compound, symmetry, functional, result
Tc3Se4I, P21/c, r2SCAN+rVV10, Tc–Se nearest-neighbor distance 2.48 Å; Tc–I nearest-neighbor distance 2.79 Å
InMnLiCl4, "P21/m, monoclinic", HSE06, magnitude of the largest Mn magnetic moment within atomic spheres 4.48 μB